{"compound": "Nb-Pd compound Nb13Pd3", "space_group": "Amm2", "system": "hafnium atom occupying a niobium lattice site (site 5 of 7), 1 in 26", "method": "WC", "remark": "doubtful: it includes the strain energy of another functional's geometry", "substitution energy [eV]": -0.08}
{"compound": "CuSbS(010) surface", "space_group": "Pnma", "system": "5.9 Å film", "method": "HSE06", "ionization energy [eV]": 5.38}